Computed values

Task: estimate the r2SCAN result for NpOSe (space group P4/nmm).
Answer: plasma frequency ω_p 0.66 eV, root mean square (RMS) electron velocity on the Fermi surface 2.31 ×10⁵ m/s, figure of merit ρ_0λ 285 ×10⁻¹⁶ Ω m², ω_p,min 0.14 eV, highest plasma frequency ω_p in any direction 0.81 eV and ρ × λ (best axis) 195 ×10⁻¹⁶ Ω m²

Q: What does r2SCAN+rVV10 give for Sr2NiZn (space group R3m)?
A: The 11 component of the elastic stiffness tensor in Voigt notation is 56.5 GPa, the 12 component of the elastic stiffness tensor in Voigt notation is 26.0 GPa, the 13 component of the elastic stiffness tensor in Voigt notation is 12.0 GPa, the 33 component of the elastic stiffness tensor in Voigt notation is 35.3 GPa, the 44 component of the elastic stiffness tensor in Voigt notation is 6.1 GPa and the 14 component of the elastic stiffness tensor in Voigt notation is 2.4 GPa.

Task: estimate the r2SCAN result for LaIr4Ga (space group P6/mmm).
Answer: per-atom electron population of the occupied La(5d) states 2.1, band center ε_5d − E_F of occupied La states -3.05 eV, per-atom electron population of the occupied La(4f) states 0.2, band center ε_4f − E_F of occupied La states -1.79 eV, per-atom electron population of the occupied Ir(5d) states 7.9 and band center ε_5d − E_F of occupied Ir states -3.01 eV

Task: estimate the r2SCAN+rVV10 shifted to the HSE06 gap result for ZnC2O4·4H2O (space group P3_121).
Answer: direct absorption onset at α = 1 μm⁻¹ 5.39 eV, calculated energy difference ΔE (absorption onset minus band gap) 0.18 eV, direct absorption onset at α = 10 μm⁻¹ 6.54 eV, linear absorption coefficient (direct transitions, 589 nm) 0.00 per μm and η_max of an ideal 0.5 μm thick solar cell (direct transitions only) 0.0 %

Task: estimate the r2SCAN result for Mg2Sn3O8 (space group C2/m).
Answer: valence-band separation E_v1 − E_v2 0.00 eV

Task: estimate the r2SCAN result for α-dysprosium disilicate (remark: 4f levels left out).
Answer: ∂E_g/∂p 30.2 meV/GPa, calculated hydrostatic deformation potential of the gap (dE_g/dlnV) -4.21 eV, calculated V(∂E_g^dir/∂V) -4.64 eV and K 139 GPa

Q: What does r2SCAN+rVV10 give for Cs2NaBi (space group P6_3/mmc)?
A: The cell volume per atom is 46 Å3/atom.

Q: What does r2SCAN give for Hf6Cu7Zn16 (space group Fm-3m)?
A: The Hf-5d N(E_F) per eV per Hf atom is 1.32, the Cu-3d N(E_F) per eV per Cu atom is 0.078 and the Zn-3d N(E_F) per eV per Zn atom is 0.017.

Q: What does r2SCAN+SOC give for KTl3F6 (space group I4/m)?
A: The valence-band spin-splitting energy is 0.00 meV, the valence-band spin-splitting coefficient α is 0.00 eV Å, the spin splitting of the conduction band is 0.00 meV and the conduction-band spin-splitting constant α is 0.00 eV Å.

Task: estimate the r2SCAN+rVV10 result for RbIBr2 (rubidium dibromoiodide) (space group P6_3/mmc).
Answer: valence-band separation E_v1 − E_v2 0.00 eV

Task: estimate the r2SCAN+SOC result for Na2TiSb2S6 (space group C2/m).
Answer: valence-band spin-splitting energy 0.00 meV, valence-band spin-splitting coefficient α 0.00 eV Å, spin splitting of the conduction band 0.00 meV and conduction-band spin-splitting constant α 0.00 eV Å

Q: What does r2SCAN+rVV10 give for Sr6As2PI3 (space group C2/m)?
A: The per-atom electron population of the occupied As(4s) states is 1.8, the As 4s-band center vs. VBM (occupied states) is -8.63 eV, the per-atom electron population of the occupied As(4p) states is 5.0, the As 4p-band center vs. VBM (occupied states) is -0.51 eV, the per-atom electron population of the occupied P(3p) states is 5.0 and the P 3p-band center vs. VBM (occupied states) is -0.62 eV.

Task: estimate the r2SCAN result for Pd4InSn12 (space group Im-3).
Answer: closest Pd–Sn contact distance 2.67 angstrom and closest In–Sn contact distance 3.56 angstrom

Task: estimate the r2SCAN+rVV10 result for C6H17AsN2O5 (space group P-1).
Answer: mean C Bader volume 7.9 Å³, mean H Bader volume 4.7 Å³, mean As Bader volume 8.2 Å³, mean O Bader volume 18.0 Å³ and mean N Bader volume 9.4 Å³

Q: What does r2SCAN+rVV10 give for CsNa2Pb2Br7 (space group I4/mmm)?
A: The Br 4p-band center vs. VBM (occupied states) is -2.24 eV.

Task: estimate the r2SCAN result for TaMoIr6 (space group P-6m2).
Answer: bare intraband plasma frequency ħω_p 4.90 eV, smallest eigenvalue of the unscreened plasma frequency tensor 4.72 eV, total solar absorptance of an opaque surface 40 %, visible light transmission (VLT) through a 10 nm film 10 %, hyperbolic bandwidth 0.00 eV and interband ε_2 averaged over 800–2500 nm 34